| Compound | Symmetry | System | Functional | Ionization potential (IP) [eV] | experiment |
|---|---|---|---|---|---|
| orthorhombic AlCdSbS (010) | #29 | - | r²SCAN | 5.1 | - |
| orthorhombic AlMg2AgS4 (110) | #31 | - | r2SCAN+rVV10 | 6.2 | - |
| orthorhombic VMgO3 (111) | #63 | - | r²SCAN | 4.5 | - |
| monoclinic Zr3Ca2O8 (100) | #12 | - | r²SCAN | 4.6 | - |
| CsI2F | P4/mmm | (110) surface | r2SCAN+rVV10 | 5.5 | - |
| monoclinic nickel(II) metavanadate (11-1) | #14 | - | r2SCAN+U | 7.7 | - |
| rhombohedral ordered Hg0.5Zn0.5Te0.5S0.5 (11-20) | #160 | - | r²SCAN | 5.6 | - |
| rhombohedral ordered ZnSe0.25S0.75 (11-20) | #160 | - | r2SCAN+rVV10 | 6.2 | - |
| orthorhombic TiGd2O5 (210) | - | - | r2SCAN+U | 6.4 | - |
| tetragonal NbLaNaKO5 (001) | #129 | - | r²SCAN | 4.6 | - |
| rhombohedral Ba2AsCl (0001) | #166 | - | r²SCAN | 3.8 | - |
| triclinic SnAgF6 (010) | #2 | - | r²SCAN | 9.4 | - |
| wurtzite zinc telluride (11-20) | #186 | - | r²SCAN | 5.4 | ZnTe (F-43m): ionisation energy = 5.79 eV |
| orthorhombic potassium metaplumbate (100) | #36 | - | r²SCAN | 3.9 | - |
| stannite-type copper cadmium tin selenide (001) | - | - | r2SCAN+rVV10 | 5.0 | - |
| tetragonal In2ZnGeAs4 (102) | #121 | - | r2SCAN+rVV10 | 5.1 | - |
| tetragonal zircon bismuth vanadium tetraoxide (100) | #141 | - | r²SCAN | 7.7 | - |
| baddeleyite (zirconium(IV) oxide) | - | (11-1) surface plane | r²SCAN | 6.8 | - |
| MgZn3Te4 | I-42m | (102) surface | r2SCAN+rVV10 | 5.6 | - |
| triclinic cadmium diphosphate (011) | #2 | - | r²SCAN | 7.5 | - |
| tetragonal ZnSrAsF (102) | #129 | - | r²SCAN | 3.6 | - |
| tetragonal Ga2TeS2 (110) | #109 | - | r2SCAN+rVV10 | 5.7 | - |
| tetragonal thallous borohydride (001) | #137 | - | r²SCAN | 6.2 | - |
| rhombohedral MnCuCl3 (0001) | #148 | - | r2SCAN+U+rVV10 | 5.8 | - |
| alpha'-distrontium silicate (001) | - | - | r²SCAN | 4.5 | - |
| orthorhombic PtZn2O4 (101) | #74 | - | r2SCAN+rVV10 | 4.5 | - |
| double perovskite TaInCa2O6 (10-1) | - | - | r2SCAN+rVV10 | 6.0 | - |
| tetragonal ordered Mg0.2Hg0.8Se (100) | #82 | - | r2SCAN+rVV10 | 5.6 | - |
| monoclinic H3O2 (44-1) | #15 | - | r2SCAN+rVV10 | 6.7 | - |